| crystal | space group | case | method | remark | result |
|---|---|---|---|---|---|
| InGaZnO4 | P2/m | Si on Ga's site next to a vacancy of O, with its cations ordered, on the O site with 1 Ga + 3 In neighbours at a mean 2.15 Å, net spin 1 μB at charge +2 and 0 μB at charge +1, in a metastable form at charge +1 | DD-r2SCAN | one charge is never the lowest (negative U); the pair isn't bound at some charges; such values missed their lab check | reorganization energy in charge state +2, from the optimized geometry of charge state +1 1.04 eV; Huang-Rhys parameter for charge state +2, from the relaxed geometry of charge state +1 43; ħΩ (charge +2, +2/+1 configuration coordinate) 20 meV; reorganization energy in charge state +1, from the optimized geometry of charge state +2 0.73 eV; Huang-Rhys parameter for charge state +1, from the relaxed geometry of charge state +2 26; ħΩ (charge +1, +2/+1 configuration coordinate) 21 meV |
| clean Ru(0001) vs. SiOCH modelled as methylated a-SiO2 with 2.8 Si-CH3/nm² and 1.4 OH/nm² | - | initial uptake of tricarbonyl(trimethylenemethane)ruthenium after the inhibitor trimethoxy(propyl)silane (100 Pa; a layer with a one-molecule gap in each cell wherever it stays), under 10 Pa of precursor | transition-state theory on optB88-vdW//r2SCAN+rVV10 (no better than guessing on published processes) | r2SCAN+rVV10 missed its lab check on sticking probabilities; first steps on ideal surfaces, not a film's selectivity; one patch of a glass that a learned potential made; the limits are for a further step that takes 1 s or no time; the slab may have a lower form; this approach missed its lab check on selectivity; uptake on Ru(0001) may be too high; uptake on SiOCH may be too low | lower bound on the base-10 logarithm of the uptake rate on Ru(0001) relative to SiOCH at 250 °C 7.5; lower bound on the base-10 logarithm of the uptake rate on Ru(0001) relative to SiOCH at 350 °C 7.0; upper limit of log10(R_Ru(0001)/R_SiOCH) for uptake at 250 °C 9.1; upper limit of log10(R_Ru(0001)/R_SiOCH) for uptake at 350 °C 10.5 |
| zinc blende CdS | - | tungsten interstitial defect (W_{i}), at the chemical-potential limit giving the lowest formation energy, Δμ(W) = 0 eV (elemental reference) | r2SCAN with HSE06 band edges | a lower state may be missing; not checked against measurements | formation energy in the +2 charge state with the Fermi level at the valence band maximum 1.92 eV; formation energy in the +1 charge state with the Fermi level at the valence band maximum 3.59 eV; defect formation enthalpy with the Fermi energy at midgap 4.02 eV |
| the reaction Ti(CH3CH(CH3)O)* → Ti* + CH3CH(CH3)O* on Si-terminated C54-TiSi2(111) | - | - | RPBE//rev-vdW-DF2 | this method puts whole depositions too far uphill | ΔE_rxn (species adsorbed separately) 1.27 eV |
| gas-phase dissociative ionization e⁻ + TeMe → Te + CH3⁺ + 2 e⁻ | - | - | B2GP-PLYP-D3(BJ)//ωB97X-D3(BJ) | not checked against measurements | minimum energy thermochemically required for the reaction at 0 K 11.96 eV |
| CuAu-ordered AlGaAs2 | P-4m2, tetragonal | gallium-site cadmium (CdGa), ordered alloy, under the most favorable growth conditions for the defect, Δμ_Cd = -0.23 eV and Δμ_Ga = -0.8 eV relative to the elemental phases | r2SCAN with HSE06 band edges | not checked against measurements | formation energy in the -1 charge state with the Fermi level at the valence band maximum 1.15 eV; defect formation enthalpy with the Fermi energy at midgap 0.22 eV |
| gas-phase reaction AlCl(OH)2 → Al(OH)2 + Cl | - | - | a collision-limit estimate on ωB97M-V//PBE0-D3(BJ) | not checked against measurements | log10 of an upper bound on the high-pressure rate constant in s⁻¹ at 200 °C -39.1; log10 of an upper bound on the high-pressure rate constant in s⁻¹ at 300 °C -29.4; log10 of an upper bound on the high-pressure rate constant in s⁻¹ at 400 °C -22.6 |
| theta-Al2Cu | - | copper-site titanium (TiCu) | RPBE | not checked against measurements | defect relaxation volume 11.0 Å3; slope of the defect formation energy versus biaxial strain in the (001) plane (tensile positive) -87 meV/%; strain derivative of the defect formation energy under uniaxial tension along [100] -28 meV/% |
| alpha-Al2O3 | R-3c | vacancy of Al, net spin 3 μB at charge 0 and 2 μB at charge -1 | hybrid DFT (HSE06) | the spin is unsure; such energies were too low in their lab check | Eem^vert (e⁻ capture, initial q = 0) 5.54 eV; vertical photoionisation energy for electron release from charge state -1 7.71 eV; vertical luminescence energy for valence-band hole capture, initial defect charge -1 0.40 eV; E_abs for hole photoemission to the valence band from q = 0 (vertical) 2.57 eV |
| Ge(110), with one H on each top Ge atom | - | etch step (*Ge)(*GeH)2GeH + HCl(g) → (*Ge)(*GeH)2GeCl + H2(g) (HCl replacing H), 1.36 nm² cell | HSE06-D3(BJ)//r2SCAN+rVV10 | r2SCAN+rVV10 missed its lab check on barriers | barrier height ΔE‡ above the adsorbed pre-reaction complex 1.39 eV; ΔETS vs. isolated reactants 1.21 eV |
| bare Si(100), with buckled dimers (p(2×2)) | - | surface Si atom (bonded to 3 Si, and to C of the adsorbate; 0.4 Å below the adsorbate-free surface's top heavy atom; one of 2 alike) beside intact adsorbed MgCp2, coverage 0.85 per nm² | r2SCAN ΔSCF on r2SCAN+rVV10 geometries | its lab check passed, but had no case like this; partly dissociated, with a bond stretched by over 18% | EB(Si 2p3/2) (adsorbate-free surface E_vac = 0, calibrated to one experimental line) 104.62 eV; Si 2p3/2 core-level shift with respect to the substrate line 0.37 eV; Si 2p3/2 initial-state shift vs. the substrate line 0.35 eV; screening component of the substrate-referenced silicon 2p3/2 binding-energy shift 0.02 eV |
| one Hf atom on free-standing monolayer 1H-MoS2 with one S vacancy in the upper face | - | - | rev-vdW-DF2 on r2SCAN+rVV10 geometries | the same calculation in r2SCAN+rVV10 missed its lab check | binding energy at the most stable site, relative to the free atom (positive = bound) 6.61 eV; energy of the transition state for crossing the sheet, with the free atom as zero -1.62 eV; ΔE at the most stable site, relative to an adatom on the defect-free sheet -3.99 eV; ΔETS for passing through the sheet (ref. adatom on pristine sheet) 1.00 eV |
| the gas-phase reaction InCl2(NiPr2) → InCl2(NHiPr) + propene | - | - | CCSD(T)//PBE0-D3(BJ) | not checked against measurements | 298 K reaction enthalpy 70.6 kJ mol⁻¹ |
| tetragonal P4mm BaTiO3(001) ferroelectric capacitor with Rh(001) electrodes under short-circuit boundary conditions | - | 17 cation planes thick, ending in BaO, fcc Rh strained to fit the film, abrupt single-domain model | r2SCAN+rVV10 | not checked against measurements | zero-field polarization along the film normal for the mid-film geometry 37.4 μC/cm2; electric displacement field at the center of the film 38.0 μC/cm2; out-of-plane strain at the film centre with respect to bulk constrained to the same in-plane lattice 0.4 %; mean bulk cation–anion polar displacement along the out-of-plane direction 0.14 Å |
| cyclo[CH(CH3)CH2CH2CH2CH2]_ads → cyclo[C(CH3)CH2CH2CH2CH2]_ads + H_ads at the rhodium (211) surface | - | - | harmonic transition-state theory on RPBE//rev-vdW-DF2 | the reactant is unbound in this method, so this means little | base-10 logarithm of the forward reaction rate constant in s⁻¹ at 200 °C 6.5; base-10 logarithm of the forward reaction rate constant in s⁻¹ at 300 °C 7.5; base-10 logarithm of the forward reaction rate constant in s⁻¹ at 400 °C 8.2 |
| reaction Co(CH3C(CH2)CH3)(tmeda)Cl* → Co(tmeda)Cl* + CH3C(CH2)CH3* on Al/Co-terminated CoAl(110) | - | tmeda: tetramethylethylenediamine | harmonic transition-state theory on RPBE//rev-vdW-DF2 | a bond is so stretched that an adsorbate may be little more than its pieces; the barrier may be far too high, as the path may not begin at the reactant's lowest pose; no saddle, as the path falls straight to the products; further bonds break past the saddle | base-10 logarithm of the forward reaction rate constant in s⁻¹ at 200 °C 10.8; base-10 logarithm of the forward reaction rate constant in s⁻¹ at 300 °C 11.1; base-10 logarithm of the forward reaction rate constant in s⁻¹ at 400 °C 11.3 |
| 4H polytype of SiC (P6₃mc) with phosphorus substituted for 6.25% of its silicon atoms (3.0×10²¹ dopants per cm³) | - | periodic supercell, dopant charge state q = 0, k site next to 4 C, undoped r2SCAN cell parameters, site point group 3m, SOC not included | HSE06 on r2SCAN geometries | not checked against measurements; another form is close in energy, and other methods may prefer it | electron–dopant scattering potential (rms matrix element × cell volume) for states 1.18 Å⁻¹ apart and 0.00 eV from the band edge 20 eV Å³ |
| the reaction CH3NH2* → CH3* + NH2* on Si-terminated hexagonal MoSi2(10-11) | - | - | optB88-vdW//rev-vdW-DF2 | not checked against measurements | ΔE_rxn (species adsorbed separately) -1.05 eV |
| reactant complex of the gas-phase reaction Hf(MeCp)2(CH3)2 + HOSiH2OSiH2OH → Hf(OSiH2OSiH2OH)(MeCp)(CH3)2 + MeCpH | - | singlet; second reactant: a molecular model of a pair of neighbouring silanols; surface modeled: silica; MeCpH: 1-methylcyclopentadiene | ωB97M-V//ωB97X-D3(BJ) | not checked against measurements | enthalpy minus the summed enthalpies of the isolated reactants, all at 298 K -33.9 kJ mol⁻¹ |
| Si0.5Ge0.5(100)-(2×1) with one F per dimer atom | - | etch step (*Si)GeF3 + *Si-F → *Si + *Si + GeF4(g) (GeF4 leaving, with a neighbour's F; once the site has reacted with 2 F2), Ge site with initial d(Ge–F) = 1.70, 1.74, 1.75 Å and d(Ge–Si) = 2.38 Å, 1.22 nm² supercell | HSE06-D3(BJ)//r2SCAN+rVV10 | not checked against measurements; one random arrangement of the alloy; other bonds change too | ΔEr for forming the adsorbed products, before they desorb 1.96 eV |
| ZnO | - | sodium-vacancy pair (NaZn–VO), in the q = +1 charge state | DFT (r2SCAN) | such values missed their lab check | defect-induced change in the 1s binding energy of one oxygen atom 2.6 Å from the center of the defect (initial-state model, relative to the perfect crystal) -0.44 eV; O 1s binding-energy shift from the defect-free crystal in the initial-state approximation (average of 2 atoms 2.7 Å from the defect center) -0.52 eV; defect-induced change in the 1s binding energy of one oxygen atom 3.1 Å from the center of the defect (initial-state model, relative to the perfect crystal) 0.61 eV; O 1s binding-energy shift from the defect-free crystal in the initial-state approximation (average of 3 atoms 3.4 Å from the defect center) 0.70 eV; O 1s binding-energy shift from the defect-free crystal in the initial-state approximation (average of 2 atoms 3.8 Å from the defect center) 0.68 eV; defect-induced change in the 1s binding energy of one oxygen atom 4.0 Å from the center of the defect (initial-state model, relative to the perfect crystal) 0.72 eV |
| isolated system of one neutral technetium atom and one neutral thallium atom | - | lowest of the calculated electronic states | scalar-relativistic r2SCAN | - | HOMO energy at 0.9 Å -4.58 eV; HOMO energy at 1 Å -4.48 eV; HOMO energy at 1.1 Å -4.80 eV; HOMO energy at 1.2 Å -4.11 eV; HOMO energy at 1.3 Å -4.05 eV; HOMO energy at 1.4 Å -4.09 eV |
| Cl at the (11-21)[1-100] symmetric tilt grain boundary in hcp Ru | - | sitting substitutionally on Ru positions, solute excess counted as 1.19 solute atoms per nm² | DFT (r2SCAN) | - | smallest distance between an chlorine atom and any ruthenium atom 2.32 Å; Bader charge on the chlorine solute -0.52 e; Δδn (normal expansion, relative to clean GB) 0.01 Å |
| W (110), bare | - | H2 adsorbed on a full inhibitor layer of butanal (bound by butanal → C4H7O* + ½ H2; 4.0 per nm²), supercell area of 1.48 nm² | optB88-vdW//r2SCAN+rVV10 | r2SCAN+rVV10 missed its lab check on layers' densities and losses | energy of molecular adsorption, with negative values meaning bound -0.07 eV |